{"compound": "LiAg2NbSe4", "space_group": "P-42m", "method": "PET-OMat-S (machine-learned potential)", "arithmetic mean of the Voigt and Reuss shear moduli [GPa]": 8.60, "Young's modulus E in the Hill approximation [GPa]": 21.64, "elastic modulus C11 [GPa]": 44.87, "elastic modulus C12 [GPa]": 5.63, "elastic modulus C13 [GPa]": 2.98, "elastic modulus C33 [GPa]": 26.06}